Computed values

LaNiSb (P63/mmc), Si substituting for Sb, 1 in 8 by rev-vdW-DF2 (remark: doubtful: it includes the strain energy of another functional's geometry) -> energy of substitution 0.29 eV
α-PbO2-type GeO2 (Pbcn), Bi substituting for Ge, 1 in 8 by PBEsol -> energy of substitution 3.84 eV
Sc3Pd7 (P-1), Cd substituting for Pd (site 4 of 4), 1 in 21 by r²SCAN -> energy of substitution 0.54 eV
Pd2AgSe4 (I41/amd), Cu substituting for Ag, 1 in 4 by rev-vdW-DF2 (remark: doubtful: it includes the strain energy of another functional's geometry) -> energy of substitution -0.15 eV
RhCoCuAl₃ (C2, #5), Au(Rh), 1/4 substitution by vdW-DF-cx (remark: doubtful: it includes the strain energy of another functional's geometry) -> energy of substitution 1.61 eV
A15 Mo3Ge (Pm-3n), Co substituting for Ge, 1 in 8 by OFR2 (remark: doubtful: it includes the strain energy of another functional's geometry) -> energy of substitution 0.79 eV
L12 Ni₃Al, Pb(Ni), 1/24 substitution by BEEF-vdW (remark: doubtful) -> energy of substitution 2.00 eV
Zr₂InN MAX phase, C(N), 1/8 substitution by r²SCAN+SOC (remark: doubtful: it includes the strain energy of another functional's geometry) -> energy of substitution 1.26 eV
Mn3Al9Si (P63/mmc), Mo substituting for Mn, 1 in 6 by PET-OMat-S (machine-learned potential) -> energy of substitution 0.64 eV
HfZr₄NbN₆ (P3m1, #156), Se(N) (site 6 of 6), 1/18 substitution by r²SCAN+SOC -> energy of substitution 3.28 eV
Pb₃Sn₃S₄Se₂ (P1̄, #2), Ga(Sn) (next to 3 S and 3 Se), 1/9 substitution by PET-MAD-S 1.6 (machine-learned potential) -> energy of substitution 0.15 eV
Si₂GeSn (Fmm2, #42), B(Si), 1/16 substitution by r²SCAN+rVV10 (remark: doubtful) -> energy of substitution 0.77 eV
Au₉CuIn₂ (P4/mmm, #123), Pt(Au) (site 3 of 4), 1/18 substitution by PBEsol (remark: doubtful) -> energy of substitution -0.36 eV
LaRuFeP₂ (I4̄m2, #119), Zr(La), 1/5 substitution by r²SCAN -> energy of substitution 1.94 eV
Zn2SiO4-V (Imma), Cu substituting for Zn (site 2 of 3), 1 in 8 by r²SCAN+rVV10 -> energy of substitution 2.12 eV
In4Ga2AsSb5 (P3m1), Pb substituting for In (site 2 of 4), 1 in 12 by r²SCAN+rVV10 (remark: doubtful) -> energy of substitution 0.97 eV
V6MnIn (Pm-3), Zn substituting for Mn, 1 in 4 by r²SCAN -> energy of substitution -0.21 eV
RuB₂ (Pmmn, #59), In(Ru), 1/8 substitution by BEEF-vdW (remark: doubtful: it includes the strain energy of another functional's geometry) -> energy of substitution 5.07 eV
B2 NiMn (Pm3̄m, #221), Ag(Mn), 1/16 substitution by r²SCAN+rVV10 -> energy of substitution 1.15 eV
TaNbP₂ (Pc, #7), Sb(P) (next to 1 Nb and 5 Ta), 1/16 substitution by LDA (remark: doubtful: it includes the strain energy of another functional's geometry) -> energy of substitution 3.03 eV
cubic PdSe₂, Hf(Pd), 1/8 substitution by PBEsol -> energy of substitution -1.36 eV
Sc2InN3 (P2/m), Ga substituting for In, 1 in 4 by r²SCAN+D3(BJ) -> energy of substitution -0.30 eV
TiOBr (Pmmn, #59), Se(Br), 1/8 substitution by MACE-MPA-0 (machine-learned potential) (remark: doubtful: it includes the strain energy of another functional's geometry) -> energy of substitution 0.64 eV
MgPd₂Ag (P4/mmm, #123), Li(Pd), 1/16 substitution by r²SCAN+rVV10 (remark: doubtful: it includes the strain energy of another functional's geometry) -> energy of substitution 0.05 eV
MgV₂P₂O₁₀ (C2/m, #12), Fe(V), 1/6 substitution by r²SCAN+rVV10 (remark: doubtful: it includes the strain energy of another functional's geometry) -> energy of substitution 4.38 eV
Hf₃RhCu₂Al₃ (P31m, #157), Ag(Rh), 1/6 substitution by mBEEF (remark: doubtful: it includes the strain energy of another functional's geometry) -> energy of substitution 2.14 eV
MgSiO₃ post-perovskite, Be(Mg), 1/6 substitution by r²SCAN-L -> energy of substitution 1.08 eV
Sr3Zn3Ga (P-1), Al substituting for Zn (next to 2 Zn), 1 in 12 by PBEsol -> energy of substitution 0.07 eV
TiPdPb (F-43m), Al substituting for Pb, 1 in 8 by LDA (remark: doubtful: it includes the strain energy of another functional's geometry) -> energy of substitution -0.34 eV
RuNiGaAl (Pmmm, #47), Sn(Al), 1/8 substitution by PET-OMat-S (machine-learned potential) -> energy of substitution 1.92 eV
double perovskite Ba₂YSbO₆, In(Y), 1/4 substitution by HSE06 -> energy of substitution 5.66 eV
Li2HgSnTe4 (I-42m), Pb substituting for Sn, 1 in 4 by MS1 (remark: doubtful: it includes the strain energy of another functional's geometry) -> energy of substitution 0.50 eV